| Formula | Symmetry | System | measured | Functional | Remark | Result |
|---|---|---|---|---|---|---|
| tetragonal Hf₃Si₂ | No. 127 | Au at the Hf position (4-fold site), substituted fraction x = 1/24 | - | r2SCAN | - | a-axis length 6.968 angstrom; lattice parameter c 3.668 angstrom; mean distance between the dopant and its 4 nearest neighbours 2.798 angstrom; atomic volume change ΔΩ/Ω_0 -0.729 % |
| orthorhombic MoWRu₅Cu | No. 38 | - | - | HSE06 | - | DOS near E_F (about ±0.4 eV) 0.551 states/eV per atom; ΔE_mix vs. Amm2 W₂Ru₅Cu and Amm2 Mo₂Ru₅Cu 0.347 meV/atom |
| orthorhombic ordered Mg₀.₅Zn₀.₅Se₀.₁₂₅Te₀.₈₇₅ | No. 25 | - | - | PBEsol | - | electron effective mass m* 0.14 mₑ |
| CoNi₂Al₂ | - | (001)-oriented film, about 7 Å thick, orientation given in the ordered crystal's axes, with platinum in place of the outermost nickel | - | TASK | - | electron work function 5.02 eV |
| cubic ZnTe (zinc telluride) | No. 216 | vanadium at the Zn position, x_V = 12.5% | undoped ZnTe (cubic, F-43m): band gap 2.2 eV (298 K) | LDA | doubtful | theoretical largest E_g near the Fermi energy 0.425 eV |
| tetragonal Y₂CoZn | No. 123 | - | - | PBEsol | - | DOS near E_F (about ±0.4 eV) 0.751 states/eV per atom; spin polarisation in the vicinity of the Fermi level -6.17 %; largest local spin magnetic moment μ_spin 0.684 μB |
| Co5CuAl6 | Cmmm | (010) surface, 6.1 Å film | - | PBEsol | - | largest local spin magnetic moment μ_spin 0.000 μB |
| tetragonal SrLa₂Ag | No. 99 | neutral vacant Sr site, supercell size: 32 atoms | - | r2SCAN | - | average outward displacement of the defect's nearest neighbors -0.072 angstrom; largest displacement of a host atom 0.708 angstrom |
| tetragonal Rh₂CoAl₄ | No. 123 | Ir at the Rh position (site 1 of 2), substituted fraction x = 1/8 | - | PBEsol+DMFT | - | largest local d moment surviving at long times in the paramagnet 0.270 μB; maximum equal-time d-shell moment 1.381 μB |
| orthorhombic Ag₂₅Ge₂ | No. 71 | near configuration | - | LDA | doubtful: it includes the strain energy of another functional's geometry | defect–defect interaction energy (negative if attractive) -0.054 eV |
| cubic RuCoGa₂ | No. 225 | - | - | PBEsol | - | DOS near E_F (about ±0.2 eV) 0.499 states/eV per atom; average Fermi velocity 4.738 10⁵ m/s |
| LaYIrGa | - | (010) film, about 10 Å thick (on the ordered crystal's own axes), with Al for the outermost Ga | - | vdW-DF-C09 | - | electron work function 2.49 eV |
| tetragonal Mg₄CuZn(1 0 0) slab | No. 97 | film thickness 13.1 Å | - | mBEEF | doubtful: it includes the strain energy of another functional's geometry | specific surface energy 1.01 J/m² |
| tetragonal TaPt₂(1 1 0) slab | No. 139 | film thickness 9.5 Å | - | HSE03+SOC | doubtful: it includes the strain energy of another functional's geometry | specific surface energy 1.99 J/m² |
| CaGa3Al | I4mm | Cd substituting for Al, 1 in 9 | - | r2SCAN | - | a-axis length 4.335 angstrom; lattice parameter c 10.80 angstrom; mean distance between the dopant and its 5 nearest neighbours 2.668 angstrom; atomic volume change ΔΩ/Ω_0 0.508 % |
| Ti2Sn | P63/mmc | - | - | PBEsol | doubtful | DOS near E_F (about ±0.2 eV) 0.566 states/eV per atom |
| tetragonal Ni₅Au₄ | No. 139 | - | - | r2SCAN | doubtful: it includes the strain energy of another functional's geometry | ΔH_f 0.11 eV atom⁻¹ |
| LaPtAuAl2 | P4/nmm | (100) surface, 8.7 Å film | - | HSE06 | doubtful: it includes the strain energy of another functional's geometry | specific surface energy 1.27 J/m² |
| monoclinic ordered GaAs₀.₄Sb₀.₆ | No. 8 | neutral vacant Ga site (site 3 of 5), 30-atom supercell, elemental reference states | - | PBEsol+D3 | doubtful: it includes the strain energy of another functional's geometry | formation enthalpy 2.49 eV |
| In2Al4N3P3 | P1 | Zn substituting for In (site 1 of 2), 1 in 4 | - | r2SCAN | - | DOS near E_F (about ±0.4 eV) 0.109 states/eV per atom |
| orthorhombic Ta₅Sn(0 1 0) slab | No. 65 | film thickness 13.7 Å | - | r2SCAN+SOC | - | DOS near E_F (about ±0.2 eV) 0.896 states/eV per atom |
| trigonal ordered Ta₀.₅Nb₀.₅MoC | No. 156 | neutral interstitial B atom, supercell size: 24 atoms | - | rev-vdW-DF2 | - | DOS near E_F (about ±0.4 eV) 0.416 states/eV per atom |
| rhombohedral MgLa₂NbO₆(11-20) slab | No. 148 | film thickness 11.4 Å | - | SG4 | - | electron affinity 2.83 eV |
| orthorhombic WCoRh₇ | No. 42 | - | - | r2SCAN | - | mean interatomic distance between cobalt and its 12 nearest neighbouring atoms 2.667 angstrom |
| TiTaCo3Cu | R3m | Hf substituting for Ti, 1 in 4 | - | BEEF-vdW | doubtful: it includes the strain energy of another functional's geometry | ΔE_sub -0.25 eV |
| full-Heusler ZrFe₂Si | - | Bi at the Si position, substituted fraction x = 1/8 | - | LDA | doubtful | total magnetization of the cell 0.000 μB; largest local spin magnetic moment μ_spin 0.000 μB |
| tetragonal Cs₂SnCl₃Br(1 0 0) slab | No. 107 | film thickness 5.5 Å | - | PBEsol | - | valence band maximum below the vacuum level 4.84 eV |
| trigonal SrRuFeO₆ | No. 149 | Mn at the Fe position, substituted fraction x = 1/6 | - | OFR2 | doubtful: it includes the strain energy of another functional's geometry | ΔE_sub -1.67 eV |
| rhombohedral Ta₄Mo(0001) slab | No. 166 | film thickness 9.4 Å | - | PET-MAD-S 1.6 (machine-learned potential) | - | specific surface energy 3.54 J/m² |
| rhombohedral Hf₆InN | No. 148 | neutral antisite In on the Hf sublattice, 32-atom supercell, elemental reference states | - | r2SCAN | - | formation enthalpy 0.79 eV |
| tetragonal CoPt₆Ni₅ | No. 123 | - | - | SOGGA | - | DOS near E_F (about ±0.4 eV) 1.427 states/eV per atom; spin polarisation in the vicinity of the Fermi level -40.43 %; largest local spin magnetic moment μ_spin 1.953 μB |
| rhombohedral Ru₂PtAg(11-20) slab | No. 160 | film thickness 8.1 Å | - | HSE06 | - | DOS near E_F (about ±0.2 eV) 0.657 states/eV per atom |